With r²SCAN+rVV10, we obtain for cubic HgMg3Se4 (Pm-3m) a bulk modulus of 70 GPa.